Simulation summary

| Crystal | Space group | Case | Functional | Remark | E_f [eV/atom] | measured |
|---|---|---|---|---|---|---|
| monoclinic MnAu3In | #11 | - | HSE06 | - | -0.28 | - |
| tetragonal RuRh2Ga3 | #123 | - | optPBE-vdW | - | -0.52 | - |
| BaAgNiAl5 | Imm2 | - | PET-OMat-S (machine-learned potential) | - | -0.31 | - |
| tetragonal lithium tetrachlorogallate | #82 | - | r2SCAN | - | -1.61 | - |
| tetragonal KAuSe | #129 | - | MACE-MPA-0 (machine-learned potential) | - | -0.51 | - |
| tetragonal ZrCo3Al2 | #123 | - | PBEsol | - | -0.48 | - |
| cubic IrRu7 | #225 | - | HSE06 | doubtful: it includes the strain energy of another functional's geometry | 0.08 | - |
| Y2H2BrI3 | P-6m2 | P3m1 order with 15% unlike pairs | LDA | doubtful: it includes the strain energy of another functional's geometry | -1.65 | - |
| monoclinic SnGe3SSe3 | #8 | - | r2SCAN | doubtful: it relaxed to a cell whose proportions differ from the given one's by over 8% | -0.22 | - |
| cubic arsenic(II) sulfide | #225 | - | r2SCAN | doubtful: it includes the strain energy of another functional's geometry | 0.27 | AsS (realgar (β)): formation enthalpy -30.9 kJ/mol (298 K) |
| tetragonal TaTi5Pt2 | #115 | - | HSE06 | - | -0.69 | - |
| Mg2Pd2TeSeO12 | C2 | - | MACE-MPA-0 (machine-learned potential) | - | -1.26 | - |
| orthorhombic CoPt3Ni4 | #44 | - | PET-OMat-S (machine-learned potential) | - | -0.09 | - |
| orthorhombic ordered K0.5Na2.5As | #71 | - | LDA | - | -0.42 | - |
| rhombohedral ordered In0.5Al0.5Te | #160 | - | PET-OMAD-S (machine-learned potential) | - | -0.30 | - |
| trigonal ZnHgSSe | #156 | - | PBEsol | - | -0.43 | - |
| tetragonal Sc2MnFeIr2Al2 | #115 | - | PBEsol | - | -0.60 | - |
| hexagonal Sr2NiAu | #194 | - | vdW-DF2 | - | -0.52 | - |
| rhombohedral InGa6Sb5As2 | #160 | - | MACE-MPA-0 (machine-learned potential) | - | -0.19 | - |
| Li2MgSnTe4 | I-4 | - | AM05 | doubtful: it includes the strain energy of another functional's geometry | -0.61 | - |
| tetragonal Dy2S2Te | #139 | - | PET-OMat-S (machine-learned potential) | - | -1.59 | - |
| tetragonal Ag2CuPbSe4 | #82 | - | PBEsol | - | -0.11 | - |
| triclinic KNa2Pb2Cl8 | #2 | - | SOGGA | doubtful: it includes the strain energy of another functional's geometry | -1.32 | - |
| orthorhombic Hf2ZrTaO8 | #25 | - | PBEsol | - | -3.15 | - |
| monoclinic SnCd3S4 | #6 | - | PET-OMat-S (machine-learned potential) | - | -0.52 | - |
| triclinic Al3In3Se2S4 | #1 | - | SOGGA | - | -0.70 | - |
| orthorhombic Mg2SnSiN4 | #40 | - | PET-OMat-S (machine-learned potential) | - | -0.72 | - |
| tetragonal Ge6Si3C | #119 | - | r2SCAN-L | doubtful: it includes the strain energy of another functional's geometry | 0.25 | - |
| tetragonal Cu4SnO5 | #87 | - | vdW-DF-cx | doubtful: it includes the strain energy of another functional's geometry | -0.79 | - |
| tetragonal YSc4Ni5 | #123 | - | vdW-DF2 | doubtful: it includes the strain energy of another functional's geometry | -0.55 | - |
| cubic krypton(II) fluoride | #225 | - | PET-MAD-S 1.6 (machine-learned potential) | doubtful: it includes the strain energy of another functional's geometry | 0.71 | KrF2 (solid): formation enthalpy 18.8 kJ/mol (298 K) |
| tetragonal IrAuCd2In2 | #123 | - | MACE-MPA-0 (machine-learned potential) | - | -0.11 | - |